DFT results

| crystal | space group | case | method | result |
|---|---|---|---|---|
| magnesium silver chloride (MgAgCl3) | No. 11 | (110) surface plane, film 13.1 angstroms in thickness | HSE06 | electron affinity χ 3.51 eV |
| Sr-Ca-Ag compound Sr2CaAg2 | No. 127 | point defect V_Ca^0, 30-atom simulation cell | r2SCAN | average outward movement of the atoms coordinating the defect site 0.201 Å; greatest distance moved by any host atom 0.206 Å |
| Ti3Ge | Cmcm | - | HSE12s | V/N 15.8 A^3/atom |
| ordered Mg0.125Hg0.5Zn0.375S | No. 156 | point defect V_S^0 (site 2 of 8), 48-atom simulation cell | r2SCAN+rVV10 | calculated largest energy gap near the Fermi level 0.617 eV; calculated energy gap between occupied and unoccupied states 0.617 eV |
| BaTl2Cr2O8 | R-3m | - | LDA+U | calculated largest energy gap near the Fermi level 2.724 eV; calculated energy gap between occupied and unoccupied states 2.724 eV |
| ordered ZnIn2Se0.5S3.5 | No. 6 | - | HSE06+D3(BJ) | calculated E_gap 1.17 eV |
| Ta-Fe-Pt compound TaFePt14 | No. 123 | point defect V_Pt^0 (site 3 of 5), 32-atom simulation cell | PBEsol | D(E) averaged from about 0.4 eV below to about 0.4 eV above EF 1.108 states/eV per atom; spin polarization around the Fermi energy -3.25 %; largest single-site spin moment (m_max) 3.247 μB |
| tantalum molybdenum nitride (TaMoN2) | No. 187 | (11-20) surface plane, film 7.2 angstroms in thickness | r2SCAN+SOC | work function 3.84 eV |
| copper germanium sulphide (Cu2GeS3) | No. 44 | (100) surface plane, film 5.6 angstroms in thickness | N12 | electron affinity χ 4.88 eV |
| ordered Ta0.75Nb0.25CoP | No. 6 | - | r2SCAN | crystal density 11.01 g cm⁻³; nearest-neighbor distance averaged over all atoms 2.338 Å; unit-cell edge length a 6.088 Å; unit-cell parameter b 3.570 Å; c 6.904 Å; β (conventional cell) 90.05 deg |
| Ir3Co5Ni2 | P3m1 | - | MACE-MPA-0 (machine-learned potential) | stiffness matrix element C44 85.58 GPa; Poisson's ratio νH in the Hill approximation 0.307 |
| zirconium titanium nitride (Zr2TiN2) | No. 12 | (010) surface plane, film 6.9 angstroms in thickness | r2SCAN+SOC | work function 3.39 eV |